Calculated properties

compound	space group	system	functional	remark	result	expt.
orthorhombic B₂NP	No. 31	-	WC	doubtful: the gap is so narrow that the bands may be inverted	electron band mass 0.68 mₑ	-
Au6InGe	I4/mmm	-	vdW-DF-cx	doubtful: it includes the strain energy of another functional's geometry	formation enthalpy -0.03 eV per atom	-
Mg3Zn4STe6	R3m	-	PBEsol	-	electron band mass 0.12 mₑ	-
C10H6Br2AgI4N2	P-1	at 2 GPa	r²SCAN+D3(BJ)-ATM	-	atomic volume 16.3 Å3/atom	-
orthorhombic AtBr₂Cl	No. 36	-	rVV10	doubtful: it relaxed to a cell whose proportions differ from the given one's by over 8%	calculated minimum direct band gap 0.949 eV	-
6R-tantalum(IV) selenide	-	+0.5% uniaxial deformation along [112̄0]	r²SCAN+D3(BJ)	-	mean ε_trans -0.105 %	-
CuAl2-type iron distannide	-	-	PBEsol	-	DOS near E_F (about ±0.2 eV) 0.535 states/eV per atom; spin polarization near the Fermi level -25.45 %; highest spin moment of any atom 1.576 μB; magnetocrystalline anisotropy energy E_MCA (positive favors an easy axis) -0.247 meV/atom; magneto-crystalline anisotropy energy (MAE) per volume (positive values favour an easy axis) -2.185 MJ/m³; orbital moment of the most magnetic element 0.039 μB	ordered moment 1.6 μB (tetragonal, for Fe, neutron diffraction)
tetragonal AlScY₂N₄	No. 119	-	PET-MAD-S 1.6 (machine-learned potential)	-	formation enthalpy -1.71 eV per atom	-
orthorhombic CuNiY	No. 51	-	HSE06	without LO-TO splitting	highest Γ-point phonon frequency 238 cm⁻¹	-
Ga2Al4As3Sb3	P3m1	-	HSE06	-	calculated energy gap 0.61 eV	-
hexagonal CdTlZr₄C₂	No. 187	-	PBEsol	-	DOS near E_F (about ±0.2 eV) 0.583 states/eV per atom	-
C6H10O6	C2	at 4 GPa	HSE06+D3	-	calculated energy gap 5.86 eV	-
MgSc3Pt2	P4/mmm	-	r2SCAN	-	formation enthalpy -0.93 eV per atom	-
orthorhombic Al₁₀NiCo₃Ti₂	No. 38	+1.6% uniaxial deformation along [010]	AM05	-	DOS near E_F (about ±0.4 eV) 0.482 states/eV per atom	-
trigonal Cd₂Ag₂ScLaP₄	No. 156	-	SCAN	doubtful: it includes the strain energy of another functional's geometry	formation enthalpy -0.69 eV per atom	-
TaCl3Br	C2/m	-	LDA	-	calculated minimum direct band gap 1.031 eV	-